First-principles data

Crystal & Case & Method & Remark & Result \\
\hline
(Al, H) co-doped anatase TiO2 (1 Al_Ti + 1 H_i in 8 f.u.) & lowest-energy config. found, stress = 0, SG P1, ideal anatase axes, a ≤ b, single domain, const. strain, T = 0 K & LDA & the same calculation in r2SCAN+rVV10 missed its lab check & orientationally averaged static dielectric constant 36.5; a-axis static dielectric constant 41.6; b-axis static k value 44.6; static permittivity ε_c 23.2 \\
tetragonal (P42/nmc) Hf0.5Zr0.5O2 co-doped with Al on 3.12% and Ga on 3.12% of the cation sites, with compensating vacancies on 1.56% of the O sites & unstressed, disorder represented by a single Hf15Zr15AlGaO63 quasirandom cell & LDA & the same calculation in r2SCAN+rVV10 missed its lab check; the cell is held, and may deform if free; linear only in small fields & average clamped static dielectric constant 40.8; lowest principal low-frequency permittivity at constant strain, electronic plus ionic 20.0; intermediate principal static dielectric constant at constant strain 46.3; maximum principal static dielectric constant, strain-clamped 56.0 \\
tetragonal (P42/nmc) HfO2 with Lu on 12.5% of the cation sites and Ta on 12.5% of the cation sites & stress-free, one quasi-random Hf24Lu4Ta4O64 cell & HSE06 & the same calculation in r2SCAN+rVV10 missed its lab check; the tetragonal cell is distorted, and is tetragonal only on average & average clamped static dielectric constant 46.1; lowest principal low-frequency permittivity at constant strain, electronic plus ionic 22.3; intermediate principal static dielectric constant at constant strain 45.2; maximum principal static dielectric constant, strain-clamped 70.8 \\
Ce-substituted HfO2 with the tetragonal P42/nmc structure and an Ce cation fraction of 12.5% & film constrained in plane to the (111) net of the polar phase, biaxially strained by +2%, own lowest-energy orientation, alloy modeled by one Hf28Ce4O64 SQS & r2SCAN & the same calculation in r2SCAN+rVV10 missed its lab check; the tetragonal cell is distorted, and is tetragonal only on average & average clamped static dielectric constant 32.3; strain-clamped static relative permittivity normal to the film, c axis at about 55° to the normal 25.9; lowest principal low-frequency permittivity at constant strain, electronic plus ionic 22.6; intermediate principal static dielectric constant at constant strain 30.7; maximum principal static dielectric constant, strain-clamped 43.5 \\
HfO2 (Pca2₁) doped with Zr at 75% of the cation sublattice & unstressed, disorder represented by a single Zr24Hf8O64 quasirandom cell & r2SCAN+rVV10 & - & average clamped static dielectric constant 23.9; clamped static relative permittivity along a (long axis) 20.7; strain-clamped static dielectric constant ε_bb 25.9; κ along the polar axis c (static, fixed strain) 25.2 \\
tetragonal (P42/nmc) ZrO2 with Ga on 3.12% of the cation sites, Sc on 3.12% of the cation sites and compensating vacancies on 1.56% of the O sites & stress-free, one quasi-random Zr30GaScO63 cell & HSE06 & the same calculation in r2SCAN+rVV10 missed its lab check & average clamped static dielectric constant 47.3; lowest principal low-frequency permittivity at constant strain, electronic plus ionic 19.6; intermediate principal static dielectric constant at constant strain 56.5; maximum principal static dielectric constant, strain-clamped 66.0 \\
monoclinic (P21/c) Hf0.5Zr0.5O2 with Ho on 6.25% of the cation sites and compensating vacancies on 1.56% of the O sites & stress-free, one quasi-random Hf15Zr15Ho2O63 cell & LDA & - & average clamped static dielectric constant 18.0; lowest principal low-frequency permittivity at constant strain, electronic plus ionic 15.2; intermediate principal static dielectric constant at constant strain 18.6; maximum principal static dielectric constant, strain-clamped 20.3 \\
O-deficient monoclinic Hf0.5Zr0.5O2 (P21/c) with 4.69% of O sites vacant and uncompensated & unstressed, disorder represented by a single Hf16Zr16O61 quasirandom cell & PBEsol & not checked against measurements & average clamped static dielectric constant 20.1; tr(ε_∞)/3 5.99; lowest principal low-frequency permittivity at constant strain, electronic plus ionic 16.4; intermediate principal static dielectric constant at constant strain 20.5; maximum principal static dielectric constant, strain-clamped 23.3 \\
perovskite-type CaZrO3 & single-domain P21/m film, (001) orientation, biaxial strain of -3%, a ≤ b in pseudocubic notation, fixed cell at 0 K & PBEsol & not checked against measurements & orientationally averaged static dielectric constant 41.2; static relative permittivity along the film normal 50.8; a-axis static dielectric constant 22.6; b-axis static k value 50.0; static permittivity ε_c 50.8 \\
tetragonal ZrO2:Sc,Ta (P42/nmc, 12.5% Sc and 12.5% Ta relative to all cations) & unstressed, disorder represented by a single Zr24Sc4Ta4O64 quasirandom cell & HSE06 & the same calculation in r2SCAN+rVV10 missed its lab check; the tetragonal cell is distorted, and is tetragonal only on average & average clamped static dielectric constant 47.4; lowest principal low-frequency permittivity at constant strain, electronic plus ionic 19.4; intermediate principal static dielectric constant at constant strain 44.5; maximum principal static dielectric constant, strain-clamped 78.2 \\
La-doped monoclinic Hf0.5Zr0.5O2 (P21/c) with La on 6.25% of cation sites and charge-compensating vacancies on 1.56% of O sites & film constrained in plane to the (001) net of the polar phase, biaxially strained by +1%, own lowest-energy orientation, alloy modeled by one Hf15Zr15La2O63 SQS & r2SCAN & not checked against measurements & average clamped static dielectric constant 20.5; clamped static out-of-plane κ for the long axis along the film normal and the 2-fold axis in the film plane 17.3; tr(ε_∞)/3 4.71; lowest principal low-frequency permittivity at constant strain, electronic plus ionic 17.0; intermediate principal static dielectric constant at constant strain 22.1; maximum principal static dielectric constant, strain-clamped 22.5 \\
monoclinic (P21/c) Hf0.5Zr0.5O2 with Gd on 3.12% of the cation sites, Sc on 3.12% of the cation sites and compensating vacancies on 1.56% of the O sites & stress-free, one quasi-random Hf15Zr15GdScO63 cell & HSE06 & - & average clamped static dielectric constant 18.0; lowest principal low-frequency permittivity at constant strain, electronic plus ionic 15.3; intermediate principal static dielectric constant at constant strain 18.6; maximum principal static dielectric constant, strain-clamped 20.0 \\